| formula | system | functional | remark | Ir-F bond length (bond that breaks during the reaction) [angstrom] | Mayer bond order of the reaction's scissile Ir–F bond | Al-N bond length (bond that breaks during the reaction) [angstrom] | Mayer bond order of the reaction's scissile Al–N bond | d(Ir–N) for the bond formed by the reaction [angstrom] | bond order (Mayer) of the Ir–N bond formed on going from reactants to products |
|---|---|---|---|---|---|---|---|---|---|
| gas-phase product complex Ir(N(CH3)2)F5·Al(N(CH3)2)2F from the ligand exchange IrF6 + Al(N(CH3)2)3 | 2S + 1 = 4 | ωB97X-D3(BJ) | spin-contaminated | 4.07 | 0.00 | 4.06 | 0.00 | 1.88 | 1.19 |